DFT results

near-interface N_O after H addition in a stack of amorphous Al2O3 on (001)-oriented bixbyite In2O3, depth into In2O3 (bixbyite) from interface 1: 7.2 Å by HISS (remark: one site in one model; the passivant doesn't stay bonded at the defect; a nearby site is lower; a lower state of another sort isn't counted; includes a wider rearrangement of the stack; an unsure charge correction; its depth differs with its charge; the same calculation in HSE06 missed its lab check) -> transition level above valence band of bixbyite In2O3 (+6/+5) 0.94 eV